clean platinum (111) surface, ordered monolayer of the amine C18H39N (R-NH2 → RNH2*, R = octadecyl), 3.75 molecules/nm², 1 per cell
functional: optB88-vdW on rev-vdW-DF2 geometries
remark: not checked against measurements
grafting energy per molecule from the vapour onto the ungrafted surface (favourable when negative): -3.17 eV

bare Cu(110), ordered monolayer of the amine C18H39N (R-NH2 → RNH2*, R = octadecyl), 4.46 molecules per nm², 2 per cell
functional: BEEF-vdW on rev-vdW-DF2 geometries
remark: not checked against measurements; a thicker slab binds a little more weakly
grafting energy per molecule from the vapour onto the ungrafted surface (favourable when negative): -1.69 eV

clean (100) facet of TiN, ordered monolayer of the sulfonic acid C6H6O3S (R-SO3H → RSO3* + ½ H2, R = phenyl), 3.2 molecules/nm², 2 per cell
functional: rev-vdW-DF2
remark: not checked against measurements
grafting energy per molecule from the vapour onto the ungrafted surface (favourable when negative): -2.99 eV
reaction energy per unit area relative to the uncoated surface and gas-phase molecules (negative = favorable): -9.6 eV/nm²
φ (uncoated substrate): 3.18 eV

bare WC(0001), ending in W, ordered monolayer of the carboxylic acid C7H6O2 (R-COOH → RCOO* + ½ H2, R = phenyl), 3.42 molecules/nm², 1 per cell
functional: BEEF-vdW on rev-vdW-DF2 geometries
remark: not checked against measurements
grafting energy per molecule from the vapour onto the ungrafted surface (favourable when negative): -1.80 eV
φ (uncoated substrate): 5.09 eV

uncoated rutile-phase SnO2(110), ordered monolayer of the phosphonic acid C12H27O3P (R-PO(OH)2 → RPO3H* + H*, R = dodecyl, H* on a surface anion), 2.33 molecules/nm², 1 per cell
functional: BEEF-vdW on rev-vdW-DF2 geometries
remark: not checked against measurements; sensitive to the slab's thickness; protons moved, so the layer isn't quite the equation's product
grafting energy per molecule from the vapour onto the ungrafted surface (favourable when negative): -3.84 eV

clean cobalt (0001) surface, ordered monolayer of the thiol C18H38S (R-SH → RS* + ½ H2, R = octadecyl), 3.81 molecules/nm², 1 per cell
functional: rev-vdW-DF2
remark: not checked against measurements
grafting energy per molecule from the vapour onto the ungrafted surface (favourable when negative): -3.17 eV
reaction energy per unit area relative to the uncoated surface and gas-phase molecules (negative = favorable): -12.1 eV/nm²
φ (uncoated substrate): 5.22 eV

clean wz-ZnO(10-10) surface, ordered monolayer of the phosphonic acid C6H7O3P (R-PO(OH)2 → RPO3H* + H*, R = phenyl, H* on a surface anion), 2.98 molecules/nm², 1 per cell
functional: optB88-vdW on rev-vdW-DF2 geometries
remark: not checked against measurements
grafting energy per molecule from the vapour onto the ungrafted surface (favourable when negative): -3.76 eV

clean (110) facet of NiAl, ordered monolayer of the phosphonic acid C11H25O4P (R-PO(OH)2 → RPO3H* + ½ H2, R = 11-hydroxyundecyl), 3.46 molecules/nm², 2 per cell
functional: r²SCAN+rVV10 on rev-vdW-DF2 geometries
remark: not checked against measurements
grafting energy per molecule from the vapour onto the ungrafted surface (favourable when negative): -3.19 eV
φ (uncoated substrate): 4.87 eV

clean nickel (111) surface, ordered monolayer of the carboxylic acid C13H26O2 (R-COOH → RCOO* + ½ H2, R = dodecyl), 5.5 molecules/nm², 2 per cell
functional: rev-vdW-DF2
remark: not checked against measurements
grafting energy per molecule from the vapour onto the ungrafted surface (favourable when negative): -1.75 eV
reaction energy per unit area relative to the uncoated surface and gas-phase molecules (negative = favorable): -9.6 eV/nm²
φ (uncoated substrate): 5.37 eV

unmodified WO3(001) in the monoclinic phase, ordered monolayer of the carboxylic acid C12H22O2 (R-COOH → RCOO* + H*, R = undec-10-enyl, H* on a surface anion), 3.69 molecules/nm², 2 per cell
functional: BEEF-vdW on rev-vdW-DF2 geometries
remark: not checked against measurements; protons moved, so the layer isn't quite the equation's product
grafting energy per molecule from the vapour onto the ungrafted surface (favourable when negative): -1.53 eV

bare GaN(10-10), ordered monolayer of the carboxylic acid C9H18O2 (R-COOH → RCOO* + H*, R = octyl, H* on a surface anion), 2.43 molecules per nm², 2 per cell
functional: r²SCAN+rVV10 on rev-vdW-DF2 geometries
remark: not checked against measurements
grafting energy per molecule from the vapour onto the ungrafted surface (favourable when negative): -4.27 eV

bare CoSi2(111), ending in a Si-Co-Si trilayer, ordered monolayer of the phosphonic acid C4H11O3P (R-PO(OH)2 → RPO3H* + ½ H2, R = butyl), 4.1 molecules/nm², 2 per cell
functional: BEEF-vdW on rev-vdW-DF2 geometries
remark: not checked against measurements; a packing that reacted further is lower, so the layer may not last
grafting energy per molecule from the vapour onto the ungrafted surface (favourable when negative): -1.94 eV

clean (100) facet of ZrN, ordered monolayer of the thiol C12H26S (R-SH → RS* + ½ H2, R = dodecyl), 3.18 molecules/nm², 1 per cell
functional: rev-vdW-DF2
remark: not checked against measurements
grafting energy per molecule from the vapour onto the ungrafted surface (favourable when negative): -2.80 eV
reaction energy per unit area relative to the uncoated surface and gas-phase molecules (negative = favorable): -8.9 eV/nm²
φ (uncoated substrate): 2.73 eV

bare tetragonal SrTiO3(001), SrO-ended, ordered monolayer of the phosphonic acid C6H7O3P (R-PO(OH)2 → RPO3H* + H*, R = phenyl, H* on a surface anion), 3.3 molecules per nm², 1 per cell
functional: rev-vdW-DF2
remark: not checked against measurements; protons moved, so the layer isn't quite the equation's product
grafting energy per molecule from the vapour onto the ungrafted surface (favourable when negative): -3.11 eV
reaction energy per unit area relative to the uncoated surface and gas-phase molecules (negative = favorable): -10.3 eV/nm²

hydroxylated α-Al2O3(1-102) (terminal OH: 4.1 per nm², bridging OH: 4.1 per nm²), ordered monolayer of the silanetriol C6H8O3Si (O-H* + R-Si(OH)3 → O-Si(OH)2R* + H2O, R = phenyl), 4.11 molecules/nm², 2 per cell
functional: BEEF-vdW on rev-vdW-DF2 geometries
remark: not checked against measurements; the silanes aren't cross-linked; protons moved, so the layer isn't quite the equation's product
grafting energy per molecule from the vapour onto the ungrafted surface (favourable when negative): -1.76 eV

clean gold (111) surface, ordered monolayer of the amine C8H19N (R-NH2 → RNH2*, R = octyl), 5.49 molecules/nm², 2 per cell
functional: r²SCAN+rVV10 on rev-vdW-DF2 geometries
remark: not checked against measurements; without the herringbone reconstruction; not every molecule is bonded to the surface
grafting energy per molecule from the vapour onto the ungrafted surface (favourable when negative): -1.29 eV

clean tantalum (110) surface, ordered monolayer of the phosphonic acid C10H6F17O3P (R-PO(OH)2 → RPO3* + H2, R = 1H,1H,2H,2H-perfluorodecyl), 3.72 molecules/nm², 2 per cell
functional: r²SCAN+rVV10 on rev-vdW-DF2 geometries
remark: not checked against measurements
grafting energy per molecule from the vapour onto the ungrafted surface (favourable when negative): -5.21 eV
φ (uncoated substrate): 5.01 eV

clean rhodium (111) surface, ordered monolayer of the carboxylic acid C12H24O2 (R-COOH → RCOO* + ½ H2, R = undecyl), 4.02 molecules/nm², 1 per cell
functional: optB88-vdW on rev-vdW-DF2 geometries
remark: not checked against measurements
grafting energy per molecule from the vapour onto the ungrafted surface (favourable when negative): -2.16 eV

bare Al(111), ordered monolayer of the phosphonic acid C10H6F17O3P (R-PO(OH)2 → RPO3H* + ½ H2, R = 1H,1H,2H,2H-perfluorodecyl), 3.63 molecules per nm², 1 per cell
functional: optB88-vdW on rev-vdW-DF2 geometries
remark: not checked against measurements; a thicker slab binds a little more weakly
grafting energy per molecule from the vapour onto the ungrafted surface (favourable when negative): -3.69 eV

bare RuAl(110), ordered monolayer of the thiol C6H5F9S (R-SH → RS* + ½ H2, R = 1H,1H,2H,2H-perfluorohexyl), 3.19 molecules per nm², 2 per cell
functional: optB88-vdW on rev-vdW-DF2 geometries
remark: not checked against measurements; r2SCAN+rVV10's magnetism here may be an artefact
grafting energy per molecule from the vapour onto the ungrafted surface (favourable when negative): -2.83 eV

clean silver (111) surface, ordered monolayer of the sulfonic acid C8H18O3S (R-SO3H → RSO3* + ½ H2, R = octyl), 4.63 molecules/nm², 1 per cell
functional: rev-vdW-DF2
remark: not checked against measurements
grafting energy per molecule from the vapour onto the ungrafted surface (favourable when negative): -1.39 eV
reaction energy per unit area relative to the uncoated surface and gas-phase molecules (negative = favorable): -6.5 eV/nm²
φ (uncoated substrate): 4.77 eV

clean (10-10) facet of AlN, ordered monolayer of the thiol C6HF5S (R-SH → RS* + H*, R = pentafluorophenyl, H* on a surface anion), 4.32 molecules/nm², 2 per cell
functional: BEEF-vdW on rev-vdW-DF2 geometries
remark: not checked against measurements
grafting energy per molecule from the vapour onto the ungrafted surface (favourable when negative): -2.83 eV

α-quartz SiO2(10-10) with 7.6 vicinal silanols per nm², ordered monolayer of the aminosilane C12H29NSi (O-H* + R-SiMe2(NMe2) → O-SiMe2R* + HNMe2, R = octyl), 2.55 molecules/nm², 2 per cell
functional: rev-vdW-DF2
remark: not checked against measurements
grafting energy per molecule from the vapour onto the ungrafted surface (favourable when negative): -1.11 eV
reaction energy per unit area relative to the uncoated surface and gas-phase molecules (negative = favorable): -2.8 eV/nm²

4H-SiC(0001) slab whose top Si atoms each carry one OH, ordered monolayer of the silanetriol C6H3F5O3Si (O-H* + R-Si(OH)3 → O-Si(OH)2R* + H2O, R = pentafluorophenyl), 3.05 molecules/nm², 1 per cell
functional: BEEF-vdW on rev-vdW-DF2 geometries
remark: not checked against measurements; on the hexagonally stacked one of this polytype's two terraces; the silanes aren't cross-linked
grafting energy per molecule from the vapour onto the ungrafted surface (favourable when negative): -0.24 eV

clean (100) facet of MgO, ordered monolayer of the amine C8H19N (R-NH2 → RNH2*, R = octyl), 4.55 molecules/nm², 2 per cell
functional: r²SCAN+rVV10 on rev-vdW-DF2 geometries
remark: not checked against measurements
grafting energy per molecule from the vapour onto the ungrafted surface (favourable when negative): -1.31 eV

uncoated rutile-phase TiO2(110), ordered monolayer of the thiol C2H6S (R-SH → RS* + H*, R = ethyl, H* on a surface anion), 2.61 molecules/nm², 1 per cell
functional: r²SCAN+rVV10 on rev-vdW-DF2 geometries
remark: not checked against measurements; sensitive to the slab's thickness; protons moved, so the layer isn't quite the equation's product
grafting energy per molecule from the vapour onto the ungrafted surface (favourable when negative): -1.13 eV

clean iridium (111) surface, ordered monolayer of the carboxylic acid C3H6O2 (R-COOH → RCOO* + ½ H2, R = ethyl), 3.93 molecules/nm², 1 per cell
functional: BEEF-vdW on rev-vdW-DF2 geometries
remark: not checked against measurements; a thicker slab probably binds a little more strongly
grafting energy per molecule from the vapour onto the ungrafted surface (favourable when negative): -0.57 eV

adsorbate-free θ-phase TaN(0001) with Ta as the top layer, ordered monolayer of the carboxylic acid C11H5F17O2 (R-COOH → RCOO* + ½ H2, R = 1H,1H,2H,2H-perfluorodecyl), 3.84 molecules/nm², 2 per cell
functional: optB88-vdW on rev-vdW-DF2 geometries
remark: not checked against measurements; the uncoated surface has a lower, rebuilt form; a carboxylate has bent over, and binds through its carbon too
grafting energy per molecule from the vapour onto the ungrafted surface (favourable when negative): -4.28 eV

unpassivated (0001) face of hexagonal La2O3, ordered monolayer of the sulfonic acid C10H5F17O3S (R-SO3H → RSO3* + H*, R = 1H,1H,2H,2H-perfluorodecyl, H* on a surface anion), 3.74 molecules/nm², 2 per cell
functional: rev-vdW-DF2
remark: not checked against measurements; includes a rearrangement of the surface
grafting energy per molecule from the vapour onto the ungrafted surface (favourable when negative): -3.23 eV
reaction energy per unit area relative to the uncoated surface and gas-phase molecules (negative = favorable): -12.1 eV/nm²

Si(111), with one OH on each top Si atom, ordered monolayer of the aminosilane C22H49NSi (O-H* + R-SiMe2(NMe2) → O-SiMe2R* + HNMe2, R = octadecyl), 3.13 molecules/nm², 2 per cell
functional: rev-vdW-DF2
remark: not checked against measurements
grafting energy per molecule from the vapour onto the ungrafted surface (favourable when negative): -1.72 eV
reaction energy per unit area relative to the uncoated surface and gas-phase molecules (negative = favorable): -5.4 eV/nm²

uncoated rutile-phase GeO2(110), ordered monolayer of the alcohol C12H26O (R-OH → RO* + H*, R = dodecyl, H* on a surface anion), 2.8 molecules/nm², 1 per cell
functional: BEEF-vdW on rev-vdW-DF2 geometries
remark: not checked against measurements; sensitive to the slab's thickness
grafting energy per molecule from the vapour onto the ungrafted surface (favourable when negative): -1.86 eV

bare W(110), ordered monolayer of the carboxylic acid C12H24O3 (R-COOH → RCOO* + ½ H2, R = 11-hydroxyundecyl), 4.72 molecules per nm², 1 per cell
functional: rev-vdW-DF2
remark: not checked against measurements; a carboxylate has bent over, and binds through its carbon too
grafting energy per molecule from the vapour onto the ungrafted surface (favourable when negative): -3.16 eV
reaction energy per unit area relative to the uncoated surface and gas-phase molecules (negative = favorable): -14.9 eV/nm²